{"formula": "TiN", "sg": "Fm-3m", "case": "B step (close-packed, with a triangular microfacet) on the Ti-ended (111) surface, unreconstructed, one layer high, from the vicinal (553) surface with terraces 11.2 Å wide, lowest-energy edge termination in PBEsol at midway chemical potentials, whose least coordinated atom is Ti with 3 neighbours, with 0.67 more N atoms per period than the crystal and its terraces would have", "xc": "LDA on rescaled PBEsol geometries", "remark": "the same calculation in r2SCAN+rVV10 missed its lab check; the unreconstructed terrace may be unstable against steps", "E_step per period (μ halfway between the pure-element limits) [meV]": -564, "step line energy at the midpoint of the chemical potential range bounded by the pure elements [meV/Å]": -190.8, "ledge energy per edge period in equilibrium with a pure titanium reservoir [meV]": 888, "ledge energy per edge period in equilibrium with a pure nitrogen reservoir [meV]": -2016}
{"formula": "Co (cobalt metal)", "sg": "Fm-3m", "case": "[010]-oriented step edge on the (100) face, unreconstructed, one layer high, from the vicinal (501) surface with terraces 8.7 Å wide", "xc": "r2SCAN+rVV10 on rescaled PBEsol geometries", "remark": "this method missed its lab check", "step energy per repeat unit along the edge [meV]": 636, "ledge energy per unit length [meV/Å]": 181.6}